We ran rev-vdW-DF2 on Cu(P(CH₃)₃)* -> Cu* + P(CH₃)₃* on θ-CuAl₂(101), Al/Cu terminated and found that its Cu-P bond length in the transition state (breaking bond) is 2.63 angstrom, its imaginary frequency of the transition state (magnitude, rigid slab) is 77 1/cm, its Bader charge on the adsorbate in the transition state (net) is -0.65 e and its ZPE correction to E_a,fwd is -0.02 eV.